Calculated properties

[AM05] ordered In0.5Ga0.5P [No. 156], neutral In monovacancy (VIn) (site 1 of 2), 32-atom simulation cell, with respect to the elemental phases (remark: doubtful: it includes the strain energy of another functional's geometry): formation enthalpy = 3.19 eV
[LDA] ordered In0.25Ga0.25Al0.5Sb0.5As0.5 [No. 6]: enthalpy of formation = -0.22 eV/atom
[revPBE] TiNbGe2Si2 [C2] (remark: doubtful: it includes the strain energy of another functional's geometry): enthalpy of formation = -0.38 eV/atom
[PBE] CoFe [P-6m2], (11-20) surface, 8.7 Å film: magnetic moment per atom = 2.24 μ_B/atom